DFT results

r²SCAN+rVV10 predicts that Y5Si2Te2 (No. 64) has a states at Fermi level with spin-orbit coupling of 0.61 per eV per atom.
r²SCAN+rVV10 gives Sr4N2I (No. 166) a states at Fermi level with spin-orbit coupling of 0.13 per eV per atom.
r2SCAN predicts that Ta2FeCo9 (No. 123) has a states at Fermi level with spin-orbit coupling of 0.46 per eV per atom and a cohesive energy with spin-orbit coupling of 5.15 eV/atom.
r2SCAN gives Co2Ni5Ir2 (No. 2) a states at Fermi level with spin-orbit coupling of 1.04 per eV per atom and a cohesive energy with spin-orbit coupling of 4.97 eV/atom.
r2SCAN predicts that La2AuZn (No. 225) has a states at Fermi level with spin-orbit coupling of 0.72 per eV per atom.
r2SCAN gives ScCoIrSn (F-43m) a states at Fermi level with spin-orbit coupling of 0.27 per eV per atom.
r2SCAN predicts that Pr2WC2 (No. 136) has a states at Fermi level with spin-orbit coupling of 0.48 per eV per atom.
r2SCAN predicts that Ca2AuGa3 (No. 25) has a states at Fermi level with spin-orbit coupling of 0.37 per eV per atom.
r2SCAN predicts that Hf3Zr2Pt2 (No. 12) has a states at Fermi level with spin-orbit coupling of 0.77 per eV per atom and a cohesive energy with spin-orbit coupling of 6.33 eV/atom.
r2SCAN gives Mo2Ni3Pt4 (No. 12) a states at Fermi level with spin-orbit coupling of 0.58 per eV per atom.
r2SCAN predicts that Pd3Pt3Ge2 (No. 47) has a states at Fermi level with spin-orbit coupling of 0.33 per eV per atom.
r2SCAN gives Ta3Ru5 (No. 55) a states at Fermi level with spin-orbit coupling of 0.34 per eV per atom and a cohesive energy with spin-orbit coupling of 7.04 eV/atom.
r2SCAN gives Y2Pt6B (No. 166) a states at Fermi level with spin-orbit coupling of 0.25 per eV per atom and a cohesive energy with spin-orbit coupling of 6.03 eV/atom.
r2SCAN gives LaPdPt (No. 74) a states at Fermi level with spin-orbit coupling of 0.41 per eV per atom.
r2SCAN predicts that Ta2Nb3Ru (No. 65) has a states at Fermi level with spin-orbit coupling of 0.65 per eV per atom and a cohesive energy with spin-orbit coupling of 6.87 eV/atom.
r2SCAN predicts that La2Pt5Si (No. 44) has a states at Fermi level with spin-orbit coupling of 0.26 per eV per atom and a cohesive energy with spin-orbit coupling of 5.82 eV/atom.
r2SCAN predicts that Tl5Pu3O12 (No. 189) has a states at Fermi level with spin-orbit coupling of 0.25 per eV per atom.
r2SCAN predicts that Hf2CuGa3 (Cm) has a states at Fermi level with spin-orbit coupling of 0.34 per eV per atom.
r²SCAN+rVV10 gives Rb3Ce2ThTe6 (No. 12) a states at Fermi level with spin-orbit coupling of 0.79 per eV per atom.
r2SCAN gives Ti3TaN4 (Pm-3m) a states at Fermi level with spin-orbit coupling of 0.42 per eV per atom and a cohesive energy with spin-orbit coupling of 6.81 eV/atom.
r2SCAN predicts that FeRuIrGa (No. 216) has a states at Fermi level with spin-orbit coupling of 0.38 per eV per atom.
r2SCAN gives LaPtGaSi (Cmcm) a states at Fermi level with spin-orbit coupling of 0.41 per eV per atom.
r2SCAN gives WRu3 (No. 44) a states at Fermi level with spin-orbit coupling of 0.77 per eV per atom and a cohesive energy with spin-orbit coupling of 6.48 eV/atom.
r2SCAN predicts that ScMnPt2 (Pmmm) has a states at Fermi level with spin-orbit coupling of 0.33 per eV per atom and a cohesive energy with spin-orbit coupling of 5.38 eV/atom.